{"formula": "Pd5Si", "sg": "C2/m, #12", "xc": "r²SCAN", "Re(ε) at 633 nm": -7.1, "ε″(633 nm)": 16}
{"formula": "Th2CmO6", "sg": "P-3m1, #164", "xc": "r²SCAN", "Re(ε) at 633 nm": 4.2, "ε″(633 nm)": 1.5}
{"formula": "La2Ag3In", "sg": "Fmmm, #69", "xc": "r²SCAN", "Re(ε) at 633 nm": -10, "ε″(633 nm)": 15}
{"formula": "CaCrGe3", "sg": "P63/mmc, #194", "xc": "r²SCAN", "Re(ε) at 633 nm": 16, "ε″(633 nm)": 28}
{"formula": "CuSbS", "sg": "Pmn21", "xc": "r²SCAN", "Re(ε) at 633 nm": 0.19, "ε″(633 nm)": 17}
{"formula": "La3Ir2Zn4", "sg": "C2/m, #12", "xc": "r²SCAN", "Re(ε) at 633 nm": -3.6, "ε″(633 nm)": 14}
{"formula": "NbPtGe", "sg": "Pnma, #62", "xc": "r²SCAN", "Re(ε) at 633 nm": 8.8, "ε″(633 nm)": 22}
{"formula": "Ca3InBi2N", "sg": "Immm, #71", "xc": "r²SCAN+rVV10", "Re(ε) at 633 nm": 13, "ε″(633 nm)": 6.3}
{"formula": "W2Ir2PtB5", "sg": "Imm2", "xc": "r²SCAN", "Re(ε) at 633 nm": 2.1, "ε″(633 nm)": 23}
{"formula": "ZrCo2Si2", "sg": "I4/mmm, #139", "xc": "r²SCAN", "Re(ε) at 633 nm": 0.49, "ε″(633 nm)": 17}
{"formula": "SrPd4Pt2", "sg": "I4/mmm, #139", "xc": "r²SCAN", "Re(ε) at 633 nm": -5.3, "ε″(633 nm)": 16}
{"formula": "Ca2In5Sn5", "sg": "P-1, #2", "xc": "r²SCAN", "Re(ε) at 633 nm": -22, "ε″(633 nm)": 23}